First-principles data

Within r2SCAN+rVV10//rev-vdW-DF2, the reaction Cu(P(CH3)3)(acac)* → Cu(CH3C(O)CHC(CH2)O)(P(CH3)3)* + H* on Al/Cu-terminated θ-CuAl2(101) (acac: acetylacetonate) (remark: this method puts whole depositions too far uphill) is found to have a ΔEr (each adsorbed species calculated separately) of -0.25 eV.
The ligand transfer F* + SiCl2(CH3)2 → Cl* + SiFCl(CH3)2, which hands Cl to a top Ga atom (originally bonded to 3 F and 2 O) on fluorinated β-Ga2O3 (010) surface with an F coverage of 11.6 nm⁻² (1.37 nm² slab cell) was studied in rev-vdW-DF2//r2SCAN+rVV10 (remark: not checked against measurements; the ligand ends on another atom; the surface is metastable, as it has a lower form), where its reaction energy from the strongest-bound state located to the separated products equals 0.82 eV.
Within rev-vdW-DF2, the reaction Rh(CH2CHCHCH2)(Cp)* + O* → Rh(cyclo[CCHCHCHCH])(CH2CHCHCH2)* + OH* on Rh(100) (remark: this method puts whole depositions too far uphill; an adsorbate's ring lies on the surface, and has nearly left its metal) is found to have a ΔEr (each adsorbed species calculated separately) of -0.68 eV.
The etch step *RuO2 + *F → RuO2F(g) (the Ru is an adatom, and takes F from the terrace) on Ru(10-10) with 1.1×10¹⁴ cm⁻² F adsorbed on the terrace (0.92 nm² slab cell) was studied in r2SCAN+rVV10 (remark: not checked against measurements; r2SCAN+rVV10's magnetism here may be an artefact; the open-shell product is less sure), where its E_rxn to the isolated products equals 6.69 eV and its E_des of the gaseous product equals 6.13 eV.
Within RPBE//rev-vdW-DF2, CCH2CHCC(a) → CCHCHCC(a) + H(a) on the Ir(100) facet (remark: not checked against measurements) is found to have a ΔEr (each adsorbed species calculated separately) of 0.00 eV.
Within RPBE//rev-vdW-DF2, the reaction MoF5* + SiI3* → MoF4* + SiFI3* on Mo/Si-terminated tetragonal MoSi2(110) (remark: this method puts whole depositions too far uphill) is found to have a ΔEr (each adsorbed species calculated separately) of -0.75 eV.
the reaction cyclo[CH2CH2CH2CHCHCH]* → chd* + H* on Al/Ru-terminated RuAl(110) (chd: 1,3-cyclohexadiene) was studied in rev-vdW-DF2 (remark: not checked against measurements), where its ΔEr (each adsorbed species calculated separately) equals -0.37 eV.
the elementary step Si2H6* → SiH3SiH2* + H* on CoSi2(111) (Si termination) with 1,4-diisopropyl-1,4-diazabutadiene pre-adsorbed at 0.7 per nm² (1.49 nm² cell, iPr-dad: 1,4-diisopropyl-1,4-diazabutadiene) was studied in r2SCAN+rVV10//rev-vdW-DF2 (remark: not checked against measurements), where its ΔEr (each adsorbed species calculated separately) equals -1.39 eV.
Within RPBE//rev-vdW-DF2, the reaction Al(N(CH3)2)(iPr-amd)* → Al(iPr-amd)* + N(CH3)2* on Al/Cu-terminated η2-CuAl(001) (axes b < c < a) (iPr-amd: N,N'-diisopropylacetamidinate) (remark: this method puts whole depositions too far uphill) is found to have a ΔEr (each adsorbed species calculated separately) of 0.66 eV.
The reaction Zr-O + CH3OH → Zr-OCH3 + H-O of one molecule with one Zr-O bond in non-crystalline ZrO2 (at one representative 2.38 Å Zr–O bond, attacked Zr coordinated by 6 O, leaving O by 4 Zr at 86°, 92° and 92° to that bond) was studied in rev-vdW-DF2 on r2SCAN+rVV10 geometries (remark: the same calculation in r2SCAN+rVV10 missed its lab check on reaction energies; a learned potential made the glass; other bonds change too; the search is unsure in glasses with a metal; the molecule splits at another bond first), where its product-state energy with the free molecule plus empty glass as the zero of energy (negative = more stable) equals 2.50 eV.
the reaction Ni(iPr-amd)* → Ni* + iPr-amd* on Al-terminated NiAl(100) (iPr-amd: N,N'-diisopropylacetamidinate) was studied in rev-vdW-DF2 (remark: this method puts whole depositions too far uphill), where its ΔEr (each adsorbed species calculated separately) equals -0.30 eV.
the bond scission of adsorbed Al(C2H5)2F that gives Al(C2H5)F* and C2H5* on the Al-terminated (10-11) surface of Ni2Al3 was studied in rev-vdW-DF2 (remark: this method puts whole depositions too far uphill), where its ΔEr (each adsorbed species calculated separately) equals -0.29 eV.
dissociation of adsorbed Al(C2H5)F2 into Al(C2H5)F* and F* on Al-terminated ZrAl3(110) (D0₂₃ structure) was studied in optB88-vdW//rev-vdW-DF2 (remark: this method puts whole depositions too far uphill), where its ΔEr (each adsorbed species calculated separately) equals 0.28 eV.
The reaction F* + H* → HF(g) (recombinative desorption) at the two atoms of one dimer (Ge-F and Ge-H) on Si(001) 2x1 (rest of the surface covered with Cl) (A_cell = 2.36 nm²) was studied in RPBE//r2SCAN+rVV10 (remark: not checked against measurements), where its ΔE_rxn (to separated products) equals 1.20 eV, its energy change to the adsorbed products, before desorption equals 1.13 eV and its gaseous product desorption energy equals 0.07 eV.
The etch step (*N)2(*NH)SiCl + HF(g) + H2O(g) → (*N)2SiClF···*NH2 + H2O(g) (HF adding across the Si-N back bond (to *NH), with H2O as the proton's relay) on β-Si3N4(0001) with 6.0 NH2 and 6.0 NH per nm² (1.50 nm² cell) was studied in r2SCAN+rVV10 (remark: not checked against measurements; other bonds change too), where its overall reaction energy (isolated reactants to isolated products) equals -1.10 eV.
Within rev-vdW-DF2, SiH2I2* → SiHI2* + H* on Si-terminated PtSi(011) (b < a < c) with 6.3 Cl nm⁻² preadsorbed (slab cell with a surface area of 1.58 nm²) (remark: not checked against measurements; the surface itself rearranges) is found to have a ΔEr (each adsorbed species calculated separately) of 0.27 eV.
Within optB88-vdW//rev-vdW-DF2, CH2CCH2(a) → CH2CCH(a) + H(a) on the Pt(111) facet (remark: not checked against measurements) is found to have a ΔEr (each adsorbed species calculated separately) of 0.12 eV.
Within rev-vdW-DF2//r2SCAN+rVV10, the etch step *NH2 + *NH → *N + NH3(g) (NH3 forming from NH2 and a neighbouring NH; once the site has reacted with 3 HBr) on bare GaN(10-10) (0.99 nm² cell) (remark: not checked against measurements; the initial surface may have a lower form) is found to have a reaction energy for infinitely separated products of 3.57 eV and an energy change to the adsorbed products prior to desorption of 2.43 eV.
The reaction O-H* + Si2Cl6 → O-Si(SiCl3)Cl2* + HCl (first ligand exchange; SiCl3 = trichlorosilyl) on dried amorphous SiO2, with strained, exposed Si and 1.4 free OH per nm² (A_cell = 1.45 nm²) was studied in HSE06-D3(BJ)//r2SCAN+rVV10 (remark: not checked against measurements; one patch of a glass that a learned potential made), where its overall reaction energy ΔE (isolated reactants → isolated products) equals -0.92 eV and its reaction energy ΔE from non-interacting reactants to adsorbed products, desorption not included equals -0.64 eV.
SiHI2* → SiHI* + I* on Ru/Si-terminated RuSi(110) (CsCl-type) with 14.4 Si per nm² already adsorbed (slab cell with a surface area of 0.97 nm²) was studied in optB88-vdW//rev-vdW-DF2 (remark: not checked against measurements; the surface itself rearranges), where its ΔEr (each adsorbed species calculated separately) equals -0.25 eV.
the reaction CH2CHCH2* → CH2CHCH* + H* on Si-terminated MnP-type RhSi(011) (axes b < a < c) precovered with 6.3 Cl per nm² (slab cell with a surface area of 1.58 nm²) was studied in r2SCAN+rVV10//rev-vdW-DF2 (remark: not checked against measurements), where its ΔEr (each adsorbed species calculated separately) equals -0.29 eV.
Within rev-vdW-DF2, SiF2* dissociation to SiF* and F* on C54-phase TiSi2(131) with mixed Si/Ti termination (indexed with a < b < c) (remark: not checked against measurements) is found to have a ΔEr (each adsorbed species calculated separately) of -0.36 eV.
The etch step (*C)2(*CH)CH + F2(g) → (*C)2CHF + *CHF (F2 breaking the C-C dimer bond) on H-terminated diamond(100)-(2×1) with one H per dimer atom (1.01 nm² slab cell) was studied in RPBE//r2SCAN+rVV10 (remark: not checked against measurements), where its product energy with respect to the separated reactants equals -1.24 eV and its reaction energy ΔE = E(product) − E(separated reactants), most favorable site found equals -1.75 eV.
Within r2SCAN+rVV10, the etch step (*Si)2SiCl2 + Br(g) → (*Si)SiBrCl2 + *Si• (Br• breaking the Si-Si back bond; once the site has reacted with 1 Cl2) on Si(100)-(2×1), with one Cl on each dimer atom (1.18 nm² cell) (remark: not checked against measurements; includes the strain of a crowded layer; the path was followed in a higher electronic state; without the halogen atom's spin-orbit coupling) is found to have a product energy with respect to the separated reactants of -1.93 eV.
Within RPBE//rev-vdW-DF2, SiH3Cl* → SiH2Cl* + H* on Si-terminated IrSi(011) (b < a < c) with 8.9 Cl nm⁻² preadsorbed (slab cell with a surface area of 1.57 nm²) (remark: not checked against measurements; the layer rearranges into a higher form than its reference, and a lower one may exist) is found to have a ΔEr (each adsorbed species calculated separately) of 0.02 eV.
the reaction SiCl4* → SiCl3* + Cl* on Ni-terminated δ-Ni2Si(100) (axes b < a < c) precovered with 13.4 Si per nm² (slab cell with a surface area of 1.05 nm²) was studied in r2SCAN+rVV10//rev-vdW-DF2 (remark: not checked against measurements; the surface itself rearranges), where its ΔEr (each adsorbed species calculated separately) equals -1.98 eV.
The reaction C2H5* → H* + C2H4(g) (β-hydride elimination; the group's β H atom goes to a surface Al atom that is two bonds from its site) at two neighbouring top atoms (Al-C2H5 and Al-H) on otherwise H-covered AlN(0001) (H on three top atoms in four, 1.00 nm² cell) was studied in ωB97M-V//r2SCAN+rVV10 (remark: not checked against measurements), where its reaction energy ΔEr to the isolated products equals 2.09 eV, its ΔEr to the adsorbed product state, prior to desorption equals 0.92 eV and its product desorption energy equals 1.16 eV.
Within rev-vdW-DF2, the surface reaction Mo((CH3)3CN)2(N(CH3)2)2* -> Mo((CH3)3CN)2(CH3NCH2)(N(CH3)2)* + H* on CN/Mo(110) at 4.6 CN per nm² (slab cell with a surface area of 1.75 nm²) (remark: this method puts whole depositions too far uphill; the surface itself rearranges; the layer rearranges into a higher form than its reference, and a lower one may exist) is found to have a ΔEr (each adsorbed species calculated separately) of -0.48 eV.
the elementary step *Hf(NH)I4 → *Hf(HI)NI3 on the Hf/N-terminated (100) surface of HfN was studied in optB88-vdW//rev-vdW-DF2 (remark: this method puts whole depositions too far uphill), where its ΔEr (each adsorbed species calculated separately) equals 2.00 eV.
Within RPBE//r2SCAN+rVV10, the reaction NH2* → NH* + H* (decomposition of an adsorbed fragment; the group's H moves to a surface Ge atom that is two bonds from its site, and its N atom bonds to a surface Ge atom that is bonded to its site) at neighbouring atoms of two dimers in one row (Ge-NH2 and Ge-H) on Ge(001)-(2×1), bare except at the reaction site (in-plane supercell area 2.56 nm²) (remark: not checked against measurements) is found to have a reaction energy to the product, at the best site found of 0.49 eV.